Simulation summary

DFT (LDA) gives TiSi₂O₆ in C2 (uniaxially strained by +3.6% along [010]) (remark: doubtful) a m_e* of 5.13 m_e.
DFT-r2SCAN gives RbPbCl3 in R-3c (on the lattice of RbPbBr3) a m_e* of 0.49 m_e.
DFT-r2SCAN predicts that Sc₄In₃N₇ in I4/mmm has a m_e* of 0.34 m_e.
AK13 predicts that Ti₃Pt₂NiSi₃ in P3m1 has a m_e* of 0.58 m_e.
BLYP+D3 predicts that Sr4SeTe3 in Cmmm (remark: doubtful) has a m_e* of 0.33 m_e.
DFT-PBEsol gives Sr4SSe3 in Cmmm (remark: doubtful) a m_e* of 0.37 m_e.
DFT-r2SCAN gives MgZn₅Te₆ in P3m1 a m_e* of 0.13 m_e.
r2SCAN+D3(BJ) predicts that C₂N₂S₂Se in Pnma (ε_biax = +1.2% in the (001) plane) has a m_e* of 0.79 m_e.
DFT-PBEsol predicts that ordered MgS₀.₁₂₅Se₀.₈₇₅ in P3m1 has a m_e* of 0.20 m_e.
r2SCAN+D3(BJ) gives MgVI₄ in P2/m (remark: doubtful) a m_e* of 1.25 m_e.
DFT-HSE06 gives Na₃TaSe₄ in I-42m (in the unit cell of Na₃TaS₄) a m_e* of 0.92 m_e.
DFT-HSE06 predicts that CsAsH₄ in C2 has a m_e* of 0.44 m_e.
WC gives RbIrS₂ in P6₃/mmc a m_e* of 0.37 m_e.
DFT-HSE06 predicts that ZrGeO4 in I41/a (+6.75% shear strain between [100] and [001]) (remark: doubtful) has a m_e* of 0.98 m_e.
mTASK gives ScSb₃Se₄Te₂ in Cm (uniaxially strained by -2% along [010]) (remark: doubtful) a m_e* of 0.34 m_e.
DFT-r2SCAN gives C₈H₆CrSe₄ in P-1 a m_e* of 1.51 m_e.
TASK predicts that K2TaNbO6 in Cm has a m_e* of 0.66 m_e.
DFT-PBEsol gives CsRbK₂Sr₄Bi₄ in I4mm (ε_biax = -1.6% in the (001) plane) a m_e* of 0.16 m_e.
DFT-r2SCAN gives In3Sc2N5 in C2/m (+3% uniaxial strain along [001], other dimensions held) a m_e* of 0.18 m_e.
DFT-HSE06 predicts that ordered Ga₀.₂Al₀.₈As in I-4m2 (remark: doubtful) has a m_e* of 0.31 m_e.
r2SCAN+rVV10 gives scheelite-type CaMoO4 in I41/a a m_e* of 2.76 m_e.
PBEsol+SOC predicts that BeMg₂Se₂Te in P3m1 has a m_e* of 0.19 m_e.
TASK predicts that Mg₃Cd₂HgSe₆ in P3m1 has a m_e* of 0.22 m_e.
DFT-PBEsol gives YIn₃AlN₅ in Imm2 a m_e* of 0.10 m_e.